DFT-PBE run on MnFe5Sn2Ge2 (Cm), uniaxial strain ∥ [100]: +3%, transverse dimensions constant finished: mean distance to the nearest neighbour = 2.546 Å, shortest distance from Sn to its first shell of neighbours = 2.591 Å, longest distance from Sn to its first shell of neighbours = 3.061 Å
PET-MAD-S 1.6 (machine-learned potential) run on HfTi3O8 (C2/m), +1% isotropic strain within the (100) plane finished: energy relative to the unstrained cell = 2.265 meV/atom, mean in-plane stress, positive in tension = 3.321 GPa